Calculated properties

Within PET-OMat-S (machine-learned potential), monoclinic V2Pd2AgAu (space group No. 5) is found to have a VPdAu–VPdAg mixing energy (C2/c endmembers as reference) of -3.294 meV atom⁻¹.